First-principles data

Crystal  Space group  Case  Functional  Remark  Result
(100) BaMgAu2Zn surface  I-4m2, no. 119  d_slab = 6.5 Å  DFT-LDA  -  vacuum work function 2.96 eV
(11-20) Ti3TaC2N2 surface  R-3m, no. 166  d_slab = 6.1 Å  r2SCAN meta-GGA  -  vacuum work function 3.73 eV
Sc3NiAl3Si2  P-62m  (10-10) surface, 11.3 Å film  vdW-DF2  doubtful: it includes the strain energy of another functional's geometry  surface energy 1.03 J/m^2
NbSe2 (niobium diselenide)  P63/mmc, no. 194  Ti replacing Nb (TiNb) (site 2 of 2), with 25% titanium  DFT-LDA  -  near-Fermi-level density of states (DOS, window half-width ≈ 0.4 eV) 0.596 states/eV per atom
(10-10) RuCuZn2 surface  R-3m, no. 166  d_slab = 7.7 Å  HSEsol  doubtful: it includes the strain energy of another functional's geometry  surface energy 1.73 J/m^2
USb2O6  C2/m  -  HSE06+D3(BJ)  doubtful: the result may have an error that comes from the set-up or the analysis  CBM effective mass 6.75 m0
Ba2Ag3ZnAl4  P-4m2, no. 115  neutral Ba self-interstitial (Ba(i)), pure-element reservoirs, 30-atom supercell  MACE-MPA-0 (machine-learned potential)  -  formation enthalpy 2.57 eV
Ta2NbRu  Fm-3m  (110) surface, 6.8 Å film  GGA-PBEsol  -  vacuum work function 4.62 eV
SrPdAs  P63/mmc, no. 194  Co replacing Pd (CoPd), 1 out of 8  GGA-PBEsol  -  spin polarisation near the Fermi level -15.76 %; net magnetic moment of the simulation cell (spin only) 2.461 Bohr magnetons; highest spin moment of any atom 1.477 Bohr magnetons
AgCu2  Fd-3m, no. 227  neutral antisite Ag on the Cu sublattice (AgCu), supercell of 48 atoms, under copper-rich conditions  GGA-PBEsol  -  formation enthalpy 0.26 eV
Pd5AuAg2  Pbam  -  HISS  -  near-Fermi-level density of states (DOS, window half-width ≈ 0.4 eV) 0.519 states/eV per atom
(100) β-silver gallium oxide surface  -  d_slab = 5.5 Å  r²SCAN+rVV10  -  CBM depth below vacuum 4.94 eV